DFT results

1. Au2InAlS2Se2 in P1: MACE-MPA-0 (machine-learned potential) cell volume per atom 26 Å³/atom
2. Cd4Cu in I4/mmm: PBEsol cell volume per atom 19 Å³/atom
3. Sc2Te in #129: MACE-MPA-0 (machine-learned potential) cell volume per atom 26 Å³/atom
4. Na2PbBr4 in #65: MS1 cell volume per atom 32 Å³/atom
5. Ba2HgO2Br2 in #12, +1.2% [001] uniaxial strain: SevenNet-l3i5+D3(BJ) (machine-learned potential) cell volume per atom 27 Å³/atom
6. AgCuPbSiTe4 in #82: PBEsol cell volume per atom 31 Å³/atom
7. Sc4Nb3Se in #65: HISS cell volume per atom 21 Å³/atom
8. ZrScAg2Ga2 in #12: optPBE-vdW cell volume per atom 19 Å³/atom